First-principles data

When YAgSSe (P21) is calculated with optPBE-vdW, the hole mass (harmonic mean over directions) is 0.546 m_e, the shear modulus (Hill average) is 27.88 GPa, the Young's modulus (Hill average) is 72.29 GPa, the Poisson's ratio (Hill average) is 0.296 and the longitudinal speed of sound in a polycrystal is 4.220 km/s.

We ran DFT-r2SCAN on Ba2Y4Se5S (C2/m) and found that its energy of formation is -2.17 eV/atom.

When the (001) surface of TaNO (C2/m) (6.4 Å film) is calculated with DFT-r2SCAN, the electron affinity is 3.91 eV.

We ran PBEsol+DMFT on Cu substituting for Cr in WCrMn4 (F-43m) (1 in 4) and found that its largest lasting moment of a d shell in the paramagnet is 0.952 μB and its largest instantaneous moment of a d shell is 2.311 μB.